Computed values

amorphous SiO2 surface with an OH density of 4.1 nm⁻², reaction O-H* + Ru(PhEt)(Et-chd) → O-Ru(PhEt)(Et-chd·H)* (Ru(PhEt)(Et-chd) = (1-ethyl-1,4-cyclohexadiene)(ethylbenzene)ruthenium) at a full inhibitor layer of acetic acid (bound by AcOH + OH* → C2H3O2* + H2O; 3.4 per nm²), 1.45 nm² periodic slab, gas held at 10 Pa | transition-state theory on HSE06-D3(BJ)//r2SCAN+rVV10 (remark: not checked against measurements; a spectator ligand has slipped on or left its metal; an unconfirmed saddle; one patch of a glass that a learned potential made; the product can fall back, so it assumes a further step that takes 1 s; the slab has a lower form; with estimated vibrations) | log10 of the net rate per site in s⁻¹, ignoring competing reactions (150 °C): -33.4 | log10 of the net rate per site in s⁻¹, ignoring competing reactions (250 °C): -30.1 | log10 of the net rate per site in s⁻¹, ignoring competing reactions (350 °C): -27.9
reduced-density amorphous InGaZnO4 (ρ = 5.53 g cm⁻³), O atom (bonded to 3 Ga at 1.80 to 1.95 Å), defect-free, melt-quenched sample 7 | r2SCAN with semicore states (remark: such values missed their lab check; a learned potential made the glass) | quadrupole coupling C_Q of ¹⁷O: 4.71 MHz